Computed values

Ti3GeO8 in C222, no. 21
functional: HSE06
electronic permittivity: 4.82
lowest optical vibration at Γ: 137 cm⁻¹
highest vibration at Γ, with the longitudinal shift: 873 cm⁻¹

hafnium carbide (Hf6C5) in C2/m, no. 12
functional: r2SCAN
formation energy: -1.05 eV per atom

InNdO3 perovskite
functional: a thermal average over PBEsol's bands (fitted to HSE06's)
electrons' conductivity mass on HSE06's bands: 0.397 mₑ

double perovskite TaScSr2O6 in P21/c, no. 14, temperature: 300, mass of: Ta, mass: 92.9
functional: Boltzmann equation in r2SCAN, with Ta's mass set to 92.9
share of the lattice thermal conductivity that is tunnelling between modes at 300 K by the Boltzmann equation in r2SCAN, with one element's mass changed: 19.00 %
share of the heat-carrying phonons' scattering that is by four-phonon collisions at 300 K by the Boltzmann equation in r2SCAN, with one element's mass changed: 12.0 %
free path beyond which half of the heat is carried at 300 K by the Boltzmann equation in r2SCAN, with one element's mass changed: 16.3 nm
lattice thermal conductivity along a at 300 K by the Boltzmann equation in r2SCAN, with one element's mass changed: 3.16 W/(m K)
lattice thermal conductivity along b at 300 K by the Boltzmann equation in r2SCAN, with one element's mass changed: 3.50 W/(m K)
lattice thermal conductivity along c at 300 K by the Boltzmann equation in r2SCAN, with one element's mass changed: 3.29 W/(m K)